First-principles data

crystal, symmetry, system, theory, remark, result
rock-salt GaN, Fm-3m, "+4.5% biaxial strain in the (110) plane, other dimensions held", DFT-LDA, -, strain energy 63.36 meV/atom; mean in-plane stress σ∥ (positive = tensile) 21.62 GPa
W3Al2Si4, C2, -, PET-MAD-S 1.6 (machine-learned potential), -, volume 13.8 Å3/atom
Zn3S2Te, Imm2, -, GGA-PBEsol, -, volume 21.8 Å3/atom
ZrHfRu2, Fm-3m, on the lattice of ZrNbRu2, SCAN, -, electronic DOS in a window of about ±0.2 eV centered on the Fermi energy 0.177 states/eV per atom; Fermi velocity averaged over the Fermi surface 5.298 10⁵ m/s
Zn6SeS5, P-62m, -, HSE06 hybrid DFT, -, volume 17.0 Å3/atom
Ti3Pt3Ge2Si, I-4m2, -, r2SCAN meta-GGA, doubtful, conduction-band effective mass 0.56 mₑ
La2RhPtGa6, Amm2, -, PET-OMAD-S (machine-learned potential), -, "G_VRH 26.42 GPa; E_VRH 72.12 GPa; highest Γ-point phonon frequency of the simulation cell 250.3 cm⁻¹; energy of mixing ΔE_mix (reference states: LaPtGa3 and LaRhGa3, both in space group I4mm) -1.954 meV/atom; isotropic Poisson ratio (VRH) 0.365; vL (polycrystal) 3.818 km s⁻¹"
Ca3SiF2, Cmcm, -, GGA-PBEsol, doubtful, total (electronic + ionic) dielectric constant 24.8